formula; space group; system; theory; remark; result
Ca3Ga2P4; C2/c; magnesium replacing gallium (Mg_Ga); r²SCAN with HSE06 band edges; -; "transition level above valence band (0/-1) 0.01 eV; transition level below conduction band (0/-1) 1.67 eV"
Cu2ZnGeTe3S; Cm; hydrogen interstitial (H_i); r²SCAN+rVV10 with HSE06 band edges; -; "transition level above valence band (+1/0) 0.47 eV; transition level below conduction band (+1/0) 0.02 eV"
Zn4Se3S; P-43m; selenium vacancy (V_Se); r²SCAN with HSE06 band edges; further charges may be stable; "transition level above valence band (+2/0) 1.40 eV; transition level below conduction band (+2/0) 1.18 eV; transition level above valence band (0/-2) 2.31 eV; transition level below conduction band (0/-2) 0.28 eV"
A-type lanthanum(III) oxide; -; germanium replacing lanthanum next to nitrogen replacing oxygen (Ge_La–N_O); r2SCAN; "Ge_La–N_O(+8) may not be converged; Ge_La–N_O(+6) may not be converged"; transition level above valence band (+8/+6) -0.32 eV
CaHfTi2O7; P-1; titanium vacancy (V_Ti), Wyckoff position 2i (0.08, 0.48, 0.25); r²SCAN with HSE06 band edges; -; "transition level above valence band (-3/-4) 1.78 eV; transition level below conduction band (-3/-4) 2.85 eV"
Nb3Sb2Te5; I-43m; antimony vacancy (V_Sb); r²SCAN with HSE06 band edges; -; "transition level above valence band (+1/0) 0.60 eV; transition level below conduction band (+1/0) 0.64 eV; transition level above valence band (0/-1) 0.68 eV; transition level below conduction band (0/-1) 0.57 eV; transition level above valence band (-1/-2) 0.87 eV; transition level below conduction band (-1/-2) 0.38 eV"
NaCl-type barium sulphide; -; fluorine replacing sulfur (F_S); HSE06; -; "transition level above valence band (+1/0) 3.08 eV; transition level below conduction band (+1/0) 0.04 eV"
2H-aluminum nitride; -; lithium replacing aluminum next to magnesium replacing aluminum (Li_Al–Mg_Al); PBE0; -; "transition level above valence band (+1/0) 0.72 eV; transition level above valence band (0/-1) 1.29 eV; transition level above valence band (-1/-2) 1.96 eV; transition level above valence band (-2/-3) 3.09 eV"
Cu2HgGeTe2Se2; C2; germanium vacancy (V_Ge); r²SCAN+rVV10 with HSE06 band edges; further charges may be stable; "transition level above valence band (+2/0) 0.01 eV; transition level below conduction band (+2/0) 0.41 eV"
Ba2CaUO6; C2/m; uranium vacancy (V_U); HSE06; -; "transition level above valence band (+3/+2) 0.77 eV; transition level below conduction band (+3/+2) 3.35 eV; transition level above valence band (+2/0) 2.10 eV; transition level below conduction band (+2/0) 2.02 eV; transition level above valence band (0/-2) 2.13 eV; transition level below conduction band (0/-2) 1.98 eV"
La(CN2)Cl; P2_1/m; silicon replacing nitrogen (Si_N), at (0.57, 0.25, 0.84) on a 2e lattice site; r²SCAN with HSE06 band edges; -; "transition level above valence band (0/-1) 2.59 eV; transition level below conduction band (0/-1) 2.07 eV"
diamond (carbon); -; aluminum at a substitutional site next to tin at a substitutional site (Al_C–Sn_C); r2SCAN; -; "transition level above valence band (+1/0) 2.69 eV; transition level above valence band (0/-1) 3.11 eV"
BaSi(PO4)2; C2/m; nitrogen replacing oxygen (N_O), Wyckoff position 8j (0.02, 0.25, 0.33); r²SCAN with HSE06 band edges; further charges may be stable; "transition level above valence band (0/-1) 2.81 eV; transition level below conduction band (0/-1) 4.58 eV"
orthorhombic distrontium silicide; -; carbon replacing silicon (C_Si); DD-RSH-CAM; -; "transition level above valence band (+1/0) 0.65 eV; transition level below conduction band (+1/0) 0.11 eV"
Rb2YScTe4; P2/m; barium replacing rubidium (Ba_Rb), at (0.5, 0.5, 0) on a 1e lattice site; r²SCAN+rVV10 with HSE06 band edges; -; "transition level above valence band (+1/0) 1.70 eV; transition level below conduction band (+1/0) 0.06 eV"
Cd4BeSe5; I-4; selenium vacancy (V_Se), 2c position, (x, y, z) = (0, 0.5, 0.25); r²SCAN+rVV10 with HSE06 band edges; -; "transition level above valence band (+2/0) 0.91 eV; transition level below conduction band (+2/0) 1.07 eV"